Computed values

## CdIr/amorphous zirconia stack
r2SCAN with HSE06 band edges results
remark: a learned potential made the glass; doubtful
E$_F$ − E$_v$ at the interface: 3.956 eV

## InGaP (31.25% In)/In$_{0.0625}$Ga$_{0.9375}$As$_{0.4375}$P$_{0.5625}$ heterojunction, (001) orientation, at the in-plane lattice constant of GaAs
HSE06+SOC results
conduction band step from In$_{0.3125}$Ga$_{0.6875}$P to In$_{0.0625}$Ga$_{0.9375}$As$_{0.4375}$P$_{0.5625}$: -0.034 eV
valence band step from In$_{0.0625}$Ga$_{0.9375}$As$_{0.4375}$P$_{0.5625}$ to In$_{0.3125}$Ga$_{0.6875}$P: -0.226 eV
calculated bandgap of In$_{0.3125}$Ga$_{0.6875}$P: 1.960 eV
calculated bandgap of In$_{0.0625}$Ga$_{0.9375}$As$_{0.4375}$P$_{0.5625}$: 1.701 eV

## Fm-3m RbBr(110) on F-43m SiGe(110)
r2SCAN+rVV10 with HSE06 band edges results
valence band step from SiGe to RbBr: -3.49 eV
conduction band step from SiGe to RbBr: 0.86 eV

## film of cadmium tin phosphide (101) [I$\bar{4}$2d] on gallium antimonide (110) [F$\bar{4}$3m]
r2SCAN+rVV10 with HSE06 band edges results
valence band step from GaSb to CdSnP$_2$: -0.89 eV
conduction band step from GaSb to CdSnP$_2$: -0.30 eV

## HfV/amorphous hafnium oxide stack
DFT (r2SCAN) results
remark: a learned potential made the glass; this method failed a lab check: effective work function on HfO₂
Φ$_m$,eff: 3.623 eV

## P-3m1 Co2AlSi2(11-20) on Fddd InOF(011)
r2SCAN+rVV10 with HSE06 band edges results
remark: this method failed a lab check: a barrier's change between two metals on one substrate
E$_c$ − E$_F$ at the interface: -0.24 eV
E$_F$ − E$_v$ at the interface: 3.38 eV

## SnS2 on SbI3
HSE06 with r2SCAN's spin-orbit shift results
calculated bandgap of SbI$_3$: 2.416 eV
calculated bandgap of SnS$_2$: 2.457 eV

## terbium(10$\bar{1}$0) [P6$_3$/mmc]/titanium nickel tin (100) [F$\bar{4}$3m] junction
r2SCAN+rVV10 results
minimum distance across the interface d$_{min}$: 2.53 Å
potential step due to the interface dipole: -0.66 eV